{"compound": "VAlF5", "space_group": "Immm", "method": "r2SCAN", "formation energy per atom [eV per atom]": -3.50}
{"compound": "MgCu₂SnTe₄", "space_group": "Amm2", "method": "optPBE-vdW", "remark": "doubtful: it includes the strain energy of another functional's geometry", "formation energy per atom [eV per atom]": -0.28}
{"compound": "Mn₃CoNi₄", "space_group": "I4/mmm", "method": "PBEsol", "formation energy per atom [eV per atom]": 0.01}
{"compound": "Mn₄Ni₅", "space_group": "I4/mmm", "method": "PBEsol", "remark": "not the ground state", "formation energy per atom [eV per atom]": 0.04}
{"compound": "Hf3Ru2Ni", "space_group": "I4/mmm", "system": "I4/mmm order with 67% unlike pairs", "method": "MACE-MPA-0 (machine-learned potential)", "formation energy per atom [eV per atom]": -0.65}
{"compound": "Pt₃Co₃Ni₄", "space_group": "P3m1", "method": "PBEsol", "formation energy per atom [eV per atom]": 0.06}
{"compound": "BaCoCu₂", "space_group": "R3̄m", "method": "r2SCAN", "formation energy per atom [eV per atom]": 0.15}
{"compound": "RaHg2P2", "space_group": "P-3m1", "method": "PBEsol", "formation energy per atom [eV per atom]": -0.37}
{"compound": "BaGa2B2O7", "space_group": "R32", "method": "MACE-MPA-0 (machine-learned potential)", "formation energy per atom [eV per atom]": -2.49}
{"compound": "Rb₂TlRuF₆", "space_group": "Fm3̄m", "method": "r2SCAN", "formation energy per atom [eV per atom]": -2.35}
{"compound": "LaNiO₆Br", "space_group": "P312", "method": "HSE06", "remark": "not the ground state; doubtful: two programs disagree under PBEsol", "formation energy per atom [eV per atom]": -1.10}
{"compound": "RuCu₂", "space_group": "P3̄m1", "method": "PET-OMat-S (machine-learned potential)", "formation energy per atom [eV per atom]": 0.20}
{"compound": "Fe₂Ni", "space_group": "Cmcm", "method": "PET-OMat-S (machine-learned potential)", "formation energy per atom [eV per atom]": 0.01}
{"compound": "Y₂PdMn₃In₄", "space_group": "P4̄m2", "method": "AM05", "remark": "doubtful: it includes the strain energy of another functional's geometry", "formation energy per atom [eV per atom]": -0.01}
{"compound": "TiSiC₂", "space_group": "R3m", "method": "r2SCAN+rVV10", "formation energy per atom [eV per atom]": 0.36}
{"compound": "Hf3Pt", "space_group": "Pm-3n", "method": "r2SCAN-L", "formation energy per atom [eV per atom]": -0.49}
{"compound": "PdIr6Sn4", "space_group": "P3m1", "method": "PBEsol", "formation energy per atom [eV per atom]": 0.01}
{"compound": "PdNiGe₂", "space_group": "P4mm", "method": "revTPSS", "remark": "doubtful: it includes the strain energy of another functional's geometry", "formation energy per atom [eV per atom]": -0.36}
{"compound": "half-Heusler ZrPtPb", "method": "vdW-DF3-opt2", "formation energy per atom [eV per atom]": -0.75}
{"compound": "Ni3Ag2Cu2", "space_group": "I4mm", "method": "SevenNet-l3i5 (machine-learned potential)", "formation energy per atom [eV per atom]": 0.13}
{"compound": "RbZn₂Cl₅", "space_group": "C2", "method": "PET-MAD-S 1.6 (machine-learned potential)", "formation energy per atom [eV per atom]": -1.64}
{"compound": "CrPtGa", "space_group": "P3m1", "method": "HSE06", "formation energy per atom [eV per atom]": -0.47}
{"compound": "K₂CdZnF₆", "space_group": "Fm3̄m", "method": "PBEsol", "formation energy per atom [eV per atom]": -2.47}
{"compound": "SrLaCu2Ge12", "space_group": "I4/mmm", "method": "PET-OMAD-S (machine-learned potential)", "formation energy per atom [eV per atom]": -0.10}